DFT results

With r2SCAN, we obtain for ordered InP$_{0.2}$Sb$_{0.8}$ (space group I$\bar{4}$) a lowest optical phonon at the zone centre (negative if imaginary) of 51.27 cm⁻¹.
Calculations on Cd4Zn2Se2Te3S (space group P1) (-1% biaxial strain in the (100) plane) with MACE-MPA-0 (machine-learned potential) yield an energy relative to the unstrained cell of 1.551 meV/atom and a mean in-plane stress, positive in tension of -0.836 GPa.